formula & symmetry & system & method & remark & result \\
\hline
α-cristobalite SiO$_2$(101) surface with 4.9 single silanol groups per nm² & - & Al atom (bonded to 2 C and Cl, and to O of the surface) of intact adsorbed AlEt2Cl, coverage 0.61 per nm² & r2SCAN+rVV10 & - & shortest bond length Al-C 1.95 Å; longest bond length Al-C 1.97 Å; bond length Al-Cl 2.22 Å; bond length Al-O (to the surface) 1.94 Å; height above the adsorbate-free surface's top heavy atom 1.8 Å \\
hydroxyl-covered monoclinic ZrO$_2$($\bar{1}$11) with a bridging OH density of 4.5 × 10¹⁴ cm⁻² & - & N atom (bonded to H and 2 C; donating an H bond to O) of intact adsorbed pyrrole, coverage 0.75 per nm² & PBEsol ΔSCF on r2SCAN+rVV10 geometries & its lab check passed, but had no case like this & core-level N 1s binding energy (from the vacuum level of the adsorbate-free surface, calibrated to one measured line) 404.80 eV \\
amorphous Ga-Zn-O with Ga:Zn = 2:1 & - & O atom (bonded to 2 Ga and 1 Zn; 3.71 Å from the defect) at an O vacancy (charge 0; the missing O was bonded to 2 Ga and 1 Zn; nearest metals Ga at 1.5 Å, Ga at 1.6 Å, Zn at 3.3 Å, Ga at 3.3 Å and Ga at 3.5 Å) & LAK on r2SCAN geometries & such values missed their lab check; a learned potential made the glass & quadrupole coupling C_Q of ¹⁷O 4.95 MHz \\
Br/Mo(110) at a coverage of 1.2 atoms/nm² & - & recoil ejection of MoBr from the surface, kick along the outward normal to the group MoBr as a whole with ligands that it shared with its neighbours, which has 10 Mo-Mo and 2 Br-Mo bonds to the surface and whose Mo lies 2.09 Å below the highest atom, 0.84 nm² cell at 0 K, one trajectory after a recoil of 9.467 eV & r2SCAN molecular dynamics & - & kinetic energy of the MoBr along the normal (at 172.03 fs) 1.02 eV; kinetic energy of the MoBr along the normal (at 232.03 fs) 0.42 eV; kinetic energy of the MoBr along the normal (at 316.03 fs) 0.21 eV \\
an In dangling bond (backed by two P and one O) near the interface of Al2O3 on In-terminated InP(001) & - & 0.4 Å into the InP from interface 2, the lower cation-terminated (001) face of InP against Al2O3, total charge +1, reaction: In-H → bare In + H in a nearby bond & DFT-r2SCAN & one path at one site in one model; the bonds that change differ from those named; the products have a lower arrangement; not checked against measurements & energy of the final state relative to the neutral passivated site alone and a hole at the valence edge of InP 0.04 eV \\
Ni/Ir(111) (single adatom, 3% biaxial tensile strain) & - & - & transition-state theory on PBEsol with r2SCAN+rVV10's prefactor & not checked against measurements & rate per path of hopping in the easiest direction (25 °C) 2.1e+06 s⁻¹; rate per path of hopping in the easiest direction (100 °C) 3.8e+07 s⁻¹; rate per path of hopping in the easiest direction (250 °C) 1e+09 s⁻¹; rate per path of hopping in the easiest direction (400 °C) 6.5e+09 s⁻¹ \\
rupture of the In-N linkage in the InCl$_2$(H$_2$O)-NHIn(OH)$_2$(H$_2$O) cluster (a model of InN) by H$_2$O$_2$ with its O-O bond intact, in water & - & 3 further explicit waters, etchant at 1 mol/L, a path on which the metal first binds the new group & PBE0-D3(BJ)/SMD//B3LYP-D4 & this method missed its lab check; includes the metal's uptake of water; the metal may hold too few waters; forms with a further bridge, which can be much lower, were left out & Gibbs energy of the reactant complex relative to the separated reactants (25 °C) -14.5 kJ/mol; Gibbs energy of the first transition state relative to the separated reactants (In-O forms and H transfer, 25 °C) 13.3 kJ/mol; Gibbs energy of the intermediate relative to the separated reactants (with the bond whole and a new group other than water on the metal, 25 °C) -4.0 kJ/mol; Gibbs energy of the second transition state relative to the separated reactants (In-N breaks and 2 H transfers, 25 °C) 51.8 kJ/mol; Gibbs energy of the product complex relative to the separated reactants (25 °C) -32.3 kJ/mol \\
the aqueous equilibrium [V(H2O)6]³⁺ + C6H4O2²⁻ ⇌ [V(C6H4O2)(H2O)4]⁺ + 2 H2O & - & ligand, in any protonation state: catecholate & r2SCAN-D4/SMD//B3LYP-D4 with no outer waters & the same calculation in ωB97M-V/SMD missed its lab check; the method's mean absolute error on like measurements is 10.1 log units & log10 of the binding constant at 25 °C 47.2 \\
the aqueous cleavage of the Hf-N bond of HfF3-NH2 (a cluster model of the oxidised surface of a nitride of Hf) by H2O2 (keeping its O-O bond) & - & 3 further explicit waters, etchant at 1 mol/L, a path on which the metal first binds the new group & ωB97M-V/SMD//B3LYP-D4 & this method missed its lab check; includes the metal's uptake of water; the metal may hold too few waters & electronic energy of the reactant complex relative to the separated reactants -218.5 kJ/mol; electronic energy of the first transition state relative to the separated reactants (Hf-O forms) -197.1 kJ/mol; electronic energy of the first intermediate relative to the separated reactants (with the bond whole and a new group other than water on the metal) -199.8 kJ/mol; electronic energy of the second transition state relative to the separated reactants (3 H transfers) -177.5 kJ/mol; electronic energy of the second intermediate relative to the separated reactants (with the bond whole and a new group other than water on the metal) -233.6 kJ/mol; electronic energy of the third transition state relative to the separated reactants (Hf-N breaks and H transfer) -196.6 kJ/mol \\
amorphous In-Ga-O with In:Ga = 1:5 & - & O atom (bonded to 1 In and 2 Ga at 1.83 to 2.30 Å), defect-free, quenched sample 8 & DFT-r2SCAN & such values missed their lab check; a learned potential made the glass & quadrupole coupling C_Q of ¹⁷O 6.42 MHz; field-gradient asymmetry η 0.45 \\
cubic BAs & F-43m & Cl on As's site, neutral, 2 unpaired electrons & HSE06 (partly with r2SCAN force constants) + T-matrix & not checked against measurements; leaves out scattering by the defect's spin or reorientation; from a small supercell, whose images affect the defect strongly & lowest resonant phonon-scattering frequency (sharp or broad, from the scattering phase shifts) 3.6 THz \\
tetragonal SrTiO3 & I4/mcm & Tc on Ti's site, net spin 1 μB at charge +2 and 2 μB at charge +1 & r2SCAN + one-dimensional multiphonon theory with HSE06 coupling & the carrier changes its orbital on the way; depends on the cell's size; may include a distortion of the host itself; from an extrapolated curve; other routes probably dominate; such values missed their lab check badly, and real capture can be far faster & direct multiphonon capture cross-section at 300 K (electron capture at charge +2) 2.5e-16 cm² \\
amorphous Ga-Zn oxide (Ga:Zn = 1:1) & - & Zn atom (neighbours O at 1.85, 1.92 and 1.95 Å; nearest metal Ga at 2.64 Å; 2.34 Å from the defect) at an O vacancy (charge +2; the missing O was bonded to 1 Ga and 3 Zn; nearest metals Ga at 2.1 Å, Zn at 2.2 Å, Zn at 2.3 Å, Zn at 2.4 Å and Zn at 3.7 Å) & LAK ΔSCF on r2SCAN geometries & not checked against measurements; a learned potential made the glass; without the cell's charged background, about 0.2 eV higher per unit of positive charge & core-level Zn 2p binding-energy shift (relative to its element's mean in the defect-free film) 1.31 eV \\
a C dangling bond (backed by three Si) with B in place of the C near the interface of Al2O3 on 4H-SiC(0001) & - & 1.1 Å into the 4H-SiC from interface 2, the C face, (000-1), of 4H-SiC against Al2O3 & DFT-HSE06 & one site in one model & net spin moment (charge state -2) 0.00 μB; length of the B atom's shortest bond, to Si (charge state -2) 1.906 Å; intrinsic atomic orbital (IAO) charge of the B atom (charge state -2) -1.18 e \\
4H-silicon carbide & - & Ga$_{\mathrm{C}}$, 4H polytype, hexagonal (h) C site, neutral, 1 unpaired electron & DFT-r2SCAN & rough, as its electronic state depends on the k-points & on-site force constant of Ga (softest direction) 17.2 eV/Å²; on-site force constant of Ga (intermediate direction) 22.9 eV/Å²; on-site force constant of Ga (stiffest direction) 24.8 eV/Å² \\
unpassivated Ta(110) surface & - & reaction SiH2Cl* → SiH2* + Cl* (further dissociation; following SiH2Cl2 → SiH2Cl* + Cl*; the grafted Si is bonded to three Ta of the surface), 1.23 nm² cell & r2SCAN+rVV10 & not checked against measurements; its electronic state is in doubt & reaction energy -1.33 eV \\